Task: estimate the r2SCAN with a full core hole result for an O atom (neighbours In at 2.08 Å (which has 5 O), In at 2.12 Å (6 O), In at 2.18 Å (6 O)) in amorphous indium-zinc oxide (2:1 In:Zn) (no defects, quench #8, broadening = 1 eV, energy calibrated to expt. ZnO peak) (remark: not checked against measurements; a learned potential made the glass).
Answer: O K-edge absorption intensity at the top of peak 1 of 2 (as a cross section) 0.97 Mb and σ_abs at O K-edge peak 2 of 2 0.68 Mb

Task: estimate the r2SCAN result for an In atom (bonded to 5 O; 3.96 Å from the defect) at interstitial H (charge -1; as H on metal; nearest metals Ga at 1.6 Å, Zn at 1.8 Å, In at 2.5 Å, Zn at 2.7 Å and Ga at 3.1 Å) in amorphous indium gallium zinc oxide with an atomic ratio of In:Ga:Zn = 4:1:1 (remark: not checked against measurements; a learned potential made the glass; usually not the lowest form at this charge; includes a lasting rearrangement of the glass; without the cell's charged background, about 0.2 eV higher per unit of positive charge; with the core hole its sign may differ).
Answer: In 1s binding energy shift without final-state effects, relative to the In average in the defect-free film 0.14 eV and change in the atom's initial-state In 1s binding energy on introducing the defect 0.06 eV

Task: estimate the LDA result for LaLuO3 perovskite (-2% biaxial strain in the (110) film plane, Pnma symmetry, axes of the pseudocubic cell with a ≤ b) (remark: the same calculation in PBEsol on the r2SCAN+rVV10 structure missed its lab check).
Answer: optical relative permittivity parallel to a 4.76, electronic dielectric constant ε_∞ along b 4.76 and cc component of the high-frequency dielectric tensor ε_∞ 4.52

Q: What does r2SCAN with semicore states give for a Ga atom (bonded to 5 O at 1.84 to 2.22 Å) in amorphous indium-gallium oxide (1:2 In:Ga) (non-defective cell, melt-quench realization 4) (remark: such values missed their lab check; a learned potential made the glass)?
A: The quadrupole interaction constant C_Q of the ⁷¹Ga nucleus is -19.2 MHz.

Task: estimate the r2SCAN result for palladium at the Σ7 (21-30)[0001] symmetric tilt grain boundary in hcp ruthenium (area per solute atom of 0.61 nm²) (remark: this method missed its lab check).
Answer: E_seg,min (from a bulk Ru substitutional site, negative if bound) -0.82 eV

Task: estimate the LC-ωPBE result for an O vacancy in the near-interface region of the SiO2/4H-SiC stack with polar interfaces, model 4 (3.3 Å into the amorphous SiO2 from interface 1, the Si face, (0001), of 4H-SiC against SiO2, total charge 0, reaction: Si-Si + a free H atom → Si• + H-Si, or a bridge of H) (remark: one path at one site in one model; may include a change elsewhere in the stack; the start is hardly a minimum; not checked against measurements).
Answer: E_init relative to the isolated neutral site and a free H atom 0.05 eV

Q: What does HISS give for carbon replacing oxygen next to lanthanum replacing hafnium (C_O–La_Hf) in monoclinic HfO2 (P21/c) (O site type: 3 × Hf at mean 2.08 Å, spin polarization 0 μB at q = +3 and 1 μB at q = +2) (remark: it has rearranged away from the named sites; such values missed their lab check)?
A: The Franck–Condon relaxation energy in charge state +3 after a vertical transition from charge state +2 is 1.64 eV, the Huang–Rhys S of the final charge state +3 after a vertical transition at the geometry of charge state +2 is 39, the ħΩ (charge +3, +3/+2 configuration coordinate) is 38 meV, the Franck–Condon relaxation energy in charge state +2 after a vertical transition from charge state +3 is 1.44 eV, the Huang–Rhys S of the final charge state +2 after a vertical transition at the geometry of charge state +3 is 33 and the ħΩ (charge +2, +3/+2 configuration coordinate) is 39 meV.

Q: What does rev-vdW-DF2 give for the band of the symmetric C-H stretch of CH3 bonded to N (2 modes per cell) at the reacting site after the step O-SiMe3* + Sn(NMe2)4 → O-Sn(NMe2)3* + SiMe3(NMe2) (earlier: SiMe3(NMe2) binds at O-H and loses NMe2 as HNMe2) on α-cristobalite SiO2(101) surface with 4.9 single silanol groups per nm² (supercell cross-section 1.6 nm²) (remark: the product may have lower forms)?
A: The d_avg of the bonds involved in the stretching mode is 1.107 angstrom.

Task: estimate the r2SCAN result for the perfect fcc lattice of iridium (0 K tension perpendicular to (112), fixed in-plane lattice, zero shear, smallest oriented cell, no slip possible).
Answer: average of the two in-plane normal stresses at the normal-stress maximum, tension positive 24.0 GPa

Q: What does r2SCAN+rVV10 give for the reaction O-GaEt2* + H2O → O-GaEt(OH)* + C2H6 (co-reactant's ligand exchange; following O-H* + GaEt3 → O-GaEt2* + C2H6; the grafted Ga is bonded to one O and one OH of the surface) on hydroxylated rutile SnO2(110) with 4.7 terminal OH and 4.7 bridging OH per nm² (periodic surface cell, 1.29 nm²) (remark: this method missed its lab check on barriers; sensitive to the slab's thickness)?
A: The activation barrier from the adsorbed state is 1.24 eV, the ΔE‡ measured from the infinitely separated reactants is 0.48 eV and the reverse barrier from an intermediate is 2.04 eV.

Task: estimate the DD-PBE0 on HSE06 geometries result for germanium replacing zirconium next to titanium replacing zirconium (Ge_Zr–Ti_Zr) in baddeleyite (ZrO2) (charge +1, spin 1/2, about C1 symmetry, nucleus: O with 1 Ge at 1.88 Å, 2 Zr at 2.26 to 2.77 Å and 1 Ti at 2.44 Å, 2.3 Å from the atom with the most spin) (remark: a lower, rearranged state exists).
Answer: ¹⁷O isotropic hyperfine coupling constant -48.4 MHz, anisotropic ¹⁷O hyperfine coupling constant b (A∥ = a + 2b) -41.0 MHz, ¹⁷O NQCC 5.60 MHz and spin-up minus spin-down electron count in the atom's Voronoi cell 0.253 electrons

Q: What does HSE06 give for C on N's site next to Li on Al's site in wurtzite AlN (P63mc) (charge -2, spin 1/2, about C3v symmetry, nucleus: C with 3 Al at 1.89 Å and 1 Li at 2.21 Å, part of the defect and with the most spin)?
A: The isotropic ¹³C hyperfine coupling constant is 43.8 MHz, the b(¹³C) (where A∥ = a + 2b) is 60.2 MHz, the spin-up minus spin-down electron count in the atom's Voronoi cell is 0.695 electrons, the N_s↑ − N_s↓ in the atom's PAW sphere is 0.018 electrons and the N_p↑ − N_p↓ in the atom's PAW sphere is 0.336 electrons.